DFT results

| formula | space group | theory | volume [A^3/atom] |
|---|---|---|---|
| Sc₅Co₄Cu | P4/mmm, tetragonal | SevenNet-0 (machine-learned potential) | 15.6 |
| CaSnS3 | Cmcm | PET-MAD-S 1.6 (machine-learned potential) | 21.7 |